amorphous In-Ga-Zn oxide (In:Ga:Zn = 4:2:3), In atom (bonded to 5 O; to 6 O without the defect; 3.91 Å from the defect) at an O vacancy (charge 0; the missing O was bonded to 1 In, 1 Ga and 1 Zn; nearest metals In at 1.4 Å, Zn at 1.9 Å, Zn at 2.7 Å, Ga at 3.1 Å and In at 3.4 Å) by LAK on r2SCAN geometries (remark: such values missed their lab check, which had only other elements; a learned potential made the glass) => C_Q(¹¹⁵In) -235 MHz
amorphous form of InGaZnO₄, In atom (bonded to 4 O; 3.70 Å from the defect) at an O vacancy holding one H (charge +1; as H on metal; the missing O was bonded to 2 In and 1 Ga; nearest metals Ga at 1.9 Å, In at 2.1 Å, In at 2.7 Å, In at 3.5 Å and In at 3.6 Å) by DFT (r2SCAN) (remark: such values missed their lab check, which had only other elements; a learned potential made the glass) => C_Q(¹¹⁵In) -140 MHz, quadrupole asymmetry parameter η 0.59
amorphous In-Ga-Zn oxide (In:Ga:Zn = 10:1:1), In atom (bonded to 5 O; 2.67 Å from the defect) at interstitial H (charge -1; as H on metal; nearest metals In at 1.8 Å, In at 2.7 Å, In at 2.7 Å, In at 3.1 Å and In at 3.1 Å) by LAK on r2SCAN geometries (remark: such values missed their lab check, which had only other elements; a learned potential made the glass; usually not the lowest form at this charge) => C_Q(¹¹⁵In) 219 MHz
amorphous ternary oxide containing indium and zinc in a mole ratio of 5 to 1, In atom (bonded to 6 O; 3.76 Å from the defect) at interstitial H (charge -1; as a hydroxyl; nearest metals Zn at 2.1 Å, In at 2.5 Å, In at 2.5 Å, In at 2.6 Å and In at 3.2 Å) by HSE06 on r2SCAN geometries (remark: such values missed their lab check, which had only other elements; a learned potential made the glass; it may ionize in a larger cell; metals trap two of the electrons, and in HSE06 such forms are almost never as stable as charge +1) => C_Q(¹¹⁵In) -199 MHz
a-InGaZnO (In:Ga:Zn = 2:1:1), In atom (bonded to 5 O; 2.15 Å from the defect) at an O vacancy (charge +2; the missing O was bonded to 2 In, 1 Ga and 1 Zn; nearest metals In at 2.1 Å, Zn at 2.4 Å, Ga at 2.4 Å, In at 2.7 Å and In at 3.5 Å) by DFT (r2SCAN) (remark: such values missed their lab check, which had only other elements; a learned potential made the glass; the structure isn't a minimum in HSE06) => C_Q(¹¹⁵In) 135 MHz, quadrupole asymmetry parameter η 0.71
a-InGaZnO (In:Ga:Zn = 4:1:1), In atom (bonded to 5 O at 2.07 to 2.33 Å), defect-free, quenched sample 2 by DFT (r2SCAN) (remark: such values missed their lab check, which had only other elements; a learned potential made the glass) => C_Q(¹¹⁵In) -275 MHz, quadrupole asymmetry parameter η 0.32
amorphous ternary oxide containing indium and gallium in a mole ratio of 3 to 1, In atom (neighbours O at 2.07, 2.10, 2.11, 2.19 and 2.23 Å; nearest metal In at 3.22 Å; 2.44 Å from the defect) at interstitial H (charge +1; as a hydroxyl; nearest metals In at 2.4 Å, Ga at 2.6 Å, In at 2.7 Å, In at 2.9 Å and Ga at 3.2 Å) by LAK on r2SCAN geometries (remark: such values missed their lab check, which had only other elements; a learned potential made the glass) => C_Q(¹¹⁵In) -101 MHz, quadrupole asymmetry parameter η 0.72
amorphous ternary oxide containing indium and gallium in a mole ratio of 2 to 1, In atom (bonded to 6 O; 3.26 Å from the defect) at an O vacancy (charge +2; the missing O was bonded to 1 In and 2 Ga; nearest metals Ga at 2.1 Å, In at 2.4 Å, Ga at 2.6 Å, In at 3.3 Å and In at 3.3 Å) by HSE06 on r2SCAN geometries (remark: such values missed their lab check, which had only other elements; a learned potential made the glass) => C_Q(¹¹⁵In) 236 MHz
a-InGaZnO (In:Ga:Zn = 5:1:6), In atom (bonded to 5 O; to 6 O without the defect; 3.68 Å from the defect) at an O vacancy (charge +2; the missing O was bonded to 1 In, 1 Ga and 1 Zn; nearest metals Zn at 2.4 Å, Ga at 2.7 Å, In at 2.8 Å, Zn at 3.2 Å and Zn at 3.3 Å) by DFT (r2SCAN) (remark: such values missed their lab check, which had only other elements; a learned potential made the glass) => C_Q(¹¹⁵In) 141 MHz, quadrupole asymmetry parameter η 0.46
amorphous In-Ga-Zn oxide (In:Ga:Zn = 3:1:2), In atom (bonded to 5 O; 3.94 Å from the defect) at interstitial H (charge +1; as a hydroxyl; nearest metals Zn at 2.3 Å, Zn at 2.5 Å, Zn at 2.5 Å, In at 2.6 Å and In at 2.7 Å) by LAK on r2SCAN geometries (remark: such values missed their lab check, which had only other elements; a learned potential made the glass) => C_Q(¹¹⁵In) 207 MHz
a-InGaZnO (In:Ga:Zn = 2:2:1), In atom (bonded to 6 O; 2.99 Å from the defect) at interstitial H (charge -1; as H on metal; nearest metals Ga at 1.8 Å, In at 2.0 Å, In at 2.7 Å, In at 3.0 Å and Ga at 3.0 Å) by DFT (r2SCAN) (remark: such values missed their lab check, which had only other elements; a learned potential made the glass; usually not the lowest form at this charge) => C_Q(¹¹⁵In) -284 MHz, quadrupole asymmetry parameter η 0.65
a-InGaZnO (In:Ga:Zn = 5:1:3), In atom (bonded to 6 O at 2.18 to 2.31 Å), defect-free, quenched sample 3 by LAK on r2SCAN geometries (remark: such values missed their lab check, which had only other elements; a learned potential made the glass) => C_Q(¹¹⁵In) -79 MHz